DFT results

Zn2SrBaF8 (space group I-4)
functional: DFT-r2SCAN
highest polar longitudinal optical phonon frequency: 502 1/cm

Cs2Te3 (space group Cmc21), holes
functional: r2SCAN + SOC
remark: The undoped crystal's own electrons and holes change the coefficient by 10 μV/K or more up to 10¹⁸ per cm³ at 600 K and up to 10¹⁹ at 900 K, and the second set's often at heavier doping and lower temperature too. Those values, of which some even have their sign reversed, hang on the gap, and on giving electrons and holes the same relaxation time. r2SCAN usually makes a gap too narrow. HSE06 gives these bands a gap of 1.08 eV
thermopower at 300 K for a doping level of 1e+18 cm⁻³: 687 μV K⁻¹
thermopower at 300 K for a doping level of 1e+19 cm⁻³: 489 μV K⁻¹
thermopower at 300 K for a doping level of 1e+20 cm⁻³: 291 μV K⁻¹
thermopower at 300 K for a doping level of 1e+21 cm⁻³: 94 μV K⁻¹

Ta3NaN5 (space group Cmcm), holes
functional: HSE06 + SOC
thermopower at 900 K for a doping level of 1e+18 cm⁻³: 9 μV K⁻¹
thermopower at 900 K for a doping level of 1e+19 cm⁻³: 9 μV K⁻¹
thermopower at 900 K for a doping level of 1e+20 cm⁻³: 8 μV K⁻¹
thermopower at 900 K for a doping level of 1e+21 cm⁻³: 1 μV K⁻¹

GeSb2Te4 (GST124) (space group Pbam)
functional: r2SCAN+rVV10
vib. free energy (50 K): 16 meV per atom
vib. free energy (100 K): 7 meV per atom
vib. free energy (200 K): -26 meV per atom
vib. free energy (298 K): -71 meV per atom
vib. free energy (600 K): -252 meV per atom
vib. free energy (1000 K): -553 meV per atom

ScWN3 (space group P21/m), at 300 K
functional: DFT-r2SCAN
single-grain lattice thermal conductivity κl (a axis, 100 nm grain): 5.5 W/m-K
intragrain lattice thermal conductivity along b for a grain size of 100 nm: 13 W/m-K
c-axis κph within one 100 nm crystallite: 3.7 W/m-K

MgBi2F12 (space group P-1), at T = 300 K
functional: r2SCAN+rVV10
median phonon MFP for thermal transport: 14 nm
median speed of heat-carrying phonons: 1.7 km s⁻¹
median τ of heat-carrying phonons: 6.8 ps

Al3YN4 (space group Cm)
functional: DFT-r2SCAN
remark: signs depend on the cell's orientation
piezoelectric strain tensor component d11: -4.5 pC/N
piezoelectric strain tensor component d12: 1.9 pC/N
piezoelectric strain tensor component d13: 1.7 pC/N
piezoelectric strain tensor component d15: -24.0 pC/N
piezoelectric strain tensor component d24: 14.4 pC/N
piezoelectric strain tensor component d26: 2.8 pC/N

ZnCa3Ge5O14 (space group P321)
functional: DFT-r2SCAN
max. EO coefficient rij: 3.99 pm/V
maximum n³r: 24.5 pm/V
highest n³r normalized by the relative permittivity in the field direction: 1.21 pm/V